DFT results

tetragonal copper chromium sulfide Cu$_2$CrS$_4$ (#111); HSE06 (remark: doubtful: it includes the strain energy of another functional's geometry); enthalpy of formation: -0.24 eV atom⁻¹
trigonal Nb$_5$V$_3$C$_3$N$_5$ (#156); MS-PBEl (remark: doubtful: it includes the strain energy of another functional's geometry); enthalpy of formation: -0.71 eV atom⁻¹